Calculated properties

1. bare Ru(0001), bis(diethylamino)silane adsorbed on a full inhibitor layer of (dimethylamino)trimethylsilane (bound by SiMe3(NMe2) → SiC5H14N* + ½ H2; 1.9 per nm²), less one molecule per cell,, 1.57 nm² cell, gas at 10 Pa: transition-state theory on optB88-vdW//r2SCAN+rVV10 (remark: not checked against measurements; the inhibitors move aside, over an unknown barrier; with estimated vibrations) log10 of the equilibrium fractional coverage by the intact molecule at 250 °C, ignoring reactions 0.0
2. amorphous SiO₂ with 4.1×10¹⁴ OH/cm², trimethylindium adsorbed on a full inhibitor layer of (dimethylamino)trimethylsilane (bound by SiMe3(NMe2) + H* → SiC3H9* + C2H7N; 2.8 per nm²), less one molecule per cell,, 1.45 nm² cell, gas at 10 Pa: transition-state theory on ωB97M-V//r2SCAN+rVV10 (remark: not checked against measurements; one patch of a glass that a learned potential made; the slab has a lower form; with estimated vibrations) log10 of the equilibrium fractional coverage by the intact molecule at 250 °C, ignoring reactions -8.0
3. clean W(110), Mo(CO)6 adsorbed on a full inhibitor layer of benzenethiol (bound by PhSH → C6H5* + S* + ½ H2; 2.0 per nm²), less one molecule per cell,, 1.48 nm² cell, gas at 10 Pa: transition-state theory on r2SCAN+rVV10 (remark: not checked against measurements; with estimated vibrations) log10 of the equilibrium fractional coverage by the intact molecule at 250 °C, ignoring reactions -8.9
4. amorphous Si3N4 with 4.3 NH2 and 4.3 NH per nm², RuO4 adsorbed on a full inhibitor layer of methanesulfonic acid (bound by MeSO3H + NH2* → CH3SO3* + NH3; 3.4 per nm²), 1.16 nm² cell, gas at 10 Pa: transition-state theory on HSE06-D3(BJ)//r2SCAN+rVV10 (remark: not checked against measurements; one patch of a glass that a learned potential made; the slab has a lower form; with estimated vibrations) log10 of the equilibrium fractional coverage by the intact molecule at 250 °C, ignoring reactions -6.4
5. amorphous Al₂O₃ with 7.2×10¹⁴ OH/cm², MoCl5 adsorbed on a full inhibitor layer of CF3COOH (bound by CF3COOH + OH* → C2O2F3* + H2O; 3.6 per nm²), 1.11 nm² cell, gas at 10 Pa: transition-state theory on optB88-vdW//r2SCAN+rVV10 (remark: not checked against measurements; one patch of a glass that a learned potential made; the slab has a lower form; with estimated vibrations) log10 of the equilibrium fractional coverage by the intact molecule at 400 °C, ignoring reactions -8.9
6. clean Cu(111), tetraisopropoxohafnium adsorbed on a full inhibitor layer of butanethiol (bound by BuSH → C4H9S* + ½ H2; 6.1 per nm²), less one molecule per cell,, 1.48 nm² cell, gas at 10 Pa: transition-state theory on optB88-vdW//r2SCAN+rVV10 (remark: not checked against measurements; with estimated vibrations) log10 of the equilibrium fractional coverage by the intact molecule at 250 °C, ignoring reactions -4.8
7. clean TiN(100), MoOF4 adsorbed, 1.16 nm² cell, gas at 10 Pa: transition-state theory on rev-vdW-DF2//r2SCAN+rVV10 (remark: not checked against measurements) log10 of the equilibrium fractional coverage by the intact molecule at 250 °C, ignoring reactions 0.0